Simulation summary

Calculations on a Pt substitutional on Cu (Pt(Cu)) in CuIn₅ (space group I4/mcm) (1 in 4) with r2SCAN meta-GGA (remark: doubtful) yield an energy of substitution of -1.68 eV. Calculations on Ge₄NiPdPt₆ (space group Pm) with r2SCAN+rVV10 yield a volume of 15.1 Å^3/atom. With r2SCAN meta-GGA, we obtain for Ta4GeSi (space group P4/mcc) a volume of 16.4 Å^3/atom. Calculations on CaCu₂Ga₄Y (space group Amm2) with vdW-DF3-opt1 yield a calculated band gap of 0.00 eV. With DFT-LDA, we obtain for Zr substituting for W (site 1 of 2) in W2Ru5Co (space group Amm2) (1 in 8) a density of electronic states g(E) within roughly 0.4 eV on either side of the Fermi level of 1.030 states/eV per atom. Calculations on HfSe₄Si (space group I4₁/a) with DFT (PBEsol) yield a heat of formation of -0.68 eV/atom. With DFT (PBEsol), we obtain for the neutral Fe vacancy (V(Fe)) (site 1 of 2) in FeO₅PZn (space group P1̄) (32-atom cell) a calculated widest DOS gap near the Fermi level EF of 0.572 eV and a calculated HOMO-LUMO gap of 0.572 eV. Calculations on a neutral P vacancy (site 3 of 3) in Ga7P3As2Sb2 (space group Cm) (42-atom cell) with optPBE-vdW yield a calculated HOMO-LUMO gap of 0.000 eV. With r2SCAN meta-GGA, we obtain for 4H-Ge (space group P63/mmc) a calculated band gap of 0.26 eV. With HSE06 hybrid DFT, we obtain for AuCuGe4P4 (space group P2/c) a density of electronic states g(E) within roughly 0.4 eV on either side of the Fermi level of 0.241 states/eV per atom. With HSE12s+SOC, we obtain for AuCl₄K₅(110) (space group C2/m) (12.6 Å film) (remark: doubtful: it includes the strain energy of another functional's geometry) a surface energy γ of 0.29 J m-2. Calculations on a neutral Ca-on-Pt antisite defect (Ca(Pt)) (site 3 of 4) in Ca₂HfP₃Pt₇ (space group I4̄m2) (26-atom cell) with r2SCAN+D3(BJ)-ATM+SOC yield a density of electronic states g(E) within roughly 0.4 eV on either side of the Fermi level of 0.343 states/eV per atom. Calculations on neutral C in an interstitial position (Cᵢ) in Al₃BaFe (space group Pm3̄m) (35-atom cell, from the pure elements) with HSE06 hybrid DFT (remark: doubtful: it includes the strain energy of another functional's geometry) yield a ΔEf of 1.71 eV. With r2SCAN meta-GGA, we obtain for a Bi substitutional on Sb (Bi(Sb)) in Ga₄GeSb₂Te (space group I4̄2m) (1 in 10) an energy of substitution of 0.51 eV. With DFT (PBEsol), we obtain for Ge₃S₂Se₂Sn₃Te₂ (space group Cm) an avg. distance from Se to its 3 NNs of 2.770 angstrom and an avg. distance from S to its 3 NNs of 2.687 angstrom. With LC-ωPBE, we obtain for CuF₅Rb₂ (space group P4/mmm) a calculated HOMO-LUMO gap of 8.920 eV and a max. atomic spin moment ms of 1.288 μB. Calculations on ordered Mg₀.₅Cd₀.₅S₀.₇₅Se₀.₂₅(010) (space group Cm) (6.2 Å film) with sX-LDA yield a calculated direct gap Eg,dir of 2.922 eV. With HISS, we obtain for BLa₂Pd₄Rh₂ (space group P4/mmm) a density of electronic states g(E) within roughly 0.4 eV on either side of the Fermi level of 0.142 states/eV per atom. Calculations on a Bi substitutional on Sb (Bi(Sb)) (11-fold site) in Ru₃Sb₂Ti₂ (space group R3m) (1 in 14) with GAM (remark: doubtful: it includes the strain energy of another functional's geometry) yield an energy of substitution of 1.29 eV. Calculations on a neutral Ti vacancy (8-fold site) in Ti5P3 (space group P63/mcm) (32-atom cell) with HSE06 hybrid DFT yield a density of electronic states g(E) within roughly 0.4 eV on either side of the Fermi level of 0.613 states/eV per atom. Calculations on GeHgSe(100) (space group Pmn2₁) (7.8 Å film) with DFT (PBEsol) yield an average nearest-neighbor distance ⟨dNN⟩ of 2.594 angstrom, a slab thickness d between the centres of the outermost atoms of 6.128 angstrom and a shortest interatomic contact of 2.448 angstrom. With PBEsol+DMFT, we obtain for Co8ZnCdSi6 (space group R3) a largest paramagnetic-state d-shell local moment at long times of 0.250 μB, a maximum equal-time d-shell moment of 1.352 μB and a quasiparticle mass enhancement of 1.450. With r2SCAN meta-GGA, we obtain for Ag₂Cu (space group P4/mmm) a density of electronic states g(E) within roughly 0.4 eV on either side of the Fermi level of 0.263 states/eV per atom. Calculations on a neutral In-on-Ga antisite (site 2 of 2) in InGa3Al2N6 (space group C222) (24-atom cell, from the pure elements) with SevenNet-0 (machine-learned potential) yield a ΔEf of 1.59 eV.